HSE06 on r2SCAN geometries run on amorphous In-Zn-O with In:Zn = 2:1, O atom (neighbours In at 2.13 Å (which has 6 O), In at 2.13 Å (4 O), In at 2.14 Å (6 O), In at 2.31 Å (6 O); 3.58 Å from the defect) at an O vacancy (charge +1; the missing O was bonded to 4 In; nearest metals In at 2.0 Å, In at 2.3 Å, In at 2.4 Å, In at 2.8 Å and Zn at 3.7 Å) (remark: a learned potential made the glass; the structure isn't a minimum in HSE06; it may ionize in a larger cell; this form is never the stable one in HSE06) finished: local s spin magnetization inside the PAW sphere = 0.005 electrons, p component of the local spin magnetization in the PAW sphere = 0.032 electrons